According to HSE06 hybrid DFT, SrAl₄S₇ [Pmn2₁] has a calculated direct gap Eg^dir of 4.44 eV and a calculated energy gap including spin-orbit interaction of 4.41 eV.
According to HSE06 hybrid DFT, CsYCuBr₅ [C2/c] has a calculated direct gap Eg^dir of 3.57 eV and a calculated energy gap including spin-orbit interaction of 3.55 eV.
According to HSE06 hybrid DFT, K₂BiNpO₆ [Fm3̄m] has a calculated direct gap Eg^dir of 2.05 eV, a calculated energy gap including spin-orbit interaction of 1.58 eV and a calculated Eg^dir (with SOC) of 1.87 eV.
According to HSE06 hybrid DFT, CsIn₂Sn₂Cl₇ [Imm2] has a calculated direct gap Eg^dir of 2.24 eV, a calculated energy gap including spin-orbit interaction of 2.10 eV and a calculated Eg^dir (with SOC) of 2.10 eV.
At the HSE06 hybrid DFT level, Mn₂TiS₆ [P3̄m1] shows a calculated direct gap Eg^dir of 0.98 eV.
According to HSE06 hybrid DFT, Sr₄SbNTe [Cmcm] has a calculated direct gap Eg^dir of 1.36 eV, a calculated energy gap including spin-orbit interaction of 1.10 eV and a calculated Eg^dir (with SOC) of 1.33 eV.
According to r2SCAN+rVV10, KTlB₂Cl₈ [R3̄] has a calculated direct gap Eg^dir of 5.85 eV and a calculated energy gap including spin-orbit interaction of 5.17 eV.
At the r2SCAN meta-GGA level, SmGdO₂Cl₂ [P4mm] (remark: 4f levels left out) shows a calculated direct gap Eg^dir of 4.74 eV.
At the r2SCAN+rVV10 level, C₇H₈ClN₃O₄ [Cc] shows a calculated direct gap Eg^dir of 2.35 eV.
According to HSE06 hybrid DFT, RbTl3Br8 [C2/m] has a calculated direct gap Eg^dir of 2.73 eV, a calculated energy gap including spin-orbit interaction of 2.68 eV and a calculated Eg^dir (with SOC) of 2.69 eV.
At the GW (G0W0@r2SCAN) level, 21H-silicon carbide shows a calculated direct gap Eg^dir of 4.11 eV, a quasiparticle residue at the top of the valence band of 0.80 and a quasiparticle weight at the conduction band minimum of 0.83. In experiments on SiC (3C, F-43m), the smallest direct gap is 6.0 eV (298 K).
According to r2SCAN meta-GGA, K3PdIn2O6 [C2/m] has a calculated direct gap Eg^dir of 1.28 eV.